Calculated properties

Crystal & Symmetry & Method & Offset of the lowest direct gap above the band gap calculated with DD-RSH-CAM [eV] \\
\hline
Ba3SnS4 & R3m & DD-RSH-CAM with spin-orbit coupling & 0.04 \\
potassium tritelluride & Pnma & DD-RSH-CAM with spin-orbit coupling & 0.18 \\